Computed values

Formula  Space group  Case  Method  Remark  Result
AgBa2LiP2 (11-20) surface  P-6m2  4.4 Å slab  N12  -  EA 1.63 eV
LaYGa2  P4/mmm  neutral Y-on-Ga antisite, 32-atom cell  r²SCAN+SOC  -  DOS near EF (about ±0.4 eV) 0.664 states/eV per atom
Sr3BaS4  P4/mmm  neutral vacant Sr site (Va_{Sr}) (site 2 of 2), calculated in a cell of 32 atoms  r²SCAN+rVV10  doubtful: the moment doesn't fit the electron count, so bands are partly filled on this k-mesh  computed largest Eg near the Fermi energy 2.698 eV; computed HOMO-LUMO energy gap ΔEHL 0.000 eV
MgCoNi2N  P4/mmm  -  DFT-r2SCAN  -  bulk modulus B 184 GPa
Al4CuPtCaSr  Pm  -  BEEF-vdW  -  computed E_gap 0.00 eV
SnGa2CdAs4  I-42m  substitutional Sc on the Sn site (Sc_{Sn}), 1/5 substitution  PET-OMat-S (machine-learned potential)  -  energy of substitution -1.16 eV
GaSc3Y2N6  C2/m  -  MACE-MPA-0 (machine-learned potential)  -  heat of formation -1.47 eV per atom
Cu5SnAs  P4/mmm  neutral As vacancy, 28-atom cell  DFT-r2SCAN  -  mean outward displacement of first-shell atoms from the defect site -0.184 Å; maximum displacement of a host atom from its unrelaxed position 0.185 Å